r²SCAN+rVV10 predicts that a neutral In-site vacancy (V$_{In}$) (site 1 of 2) in rhombohedral In$_2$GaN$_3$ (space group R3, #146) (24-atom host supercell) has a calculated electronic gap between occupied and empty levels of 0.000 eV. PBEsol+D3(BJ) gives a neutral N vacancy (site 2 of 2) in In6N2PAs3 (space group P1) (24-atom cell) a calculated electronic gap between occupied and empty levels of 0.000 eV. optB88-vdW predicts that a Sb atom occupying a Fe lattice site (Sb$_{Fe}$) in tetragonal BaLa$_2$FeS$_5$ (space group I4/mcm, #140) (substitution level 1/4) has a calculated electronic gap between occupied and empty levels of 0.032 eV. PBEsol0 predicts that a Te atom occupying a Cu lattice site (Te$_{Cu}$) in rhombohedral β-CuCNS (substitution level 1/8) has a calculated electronic gap between occupied and empty levels of 1.800 eV and a total spin moment m$_s$ of the cell of 1 Bohr magnetons.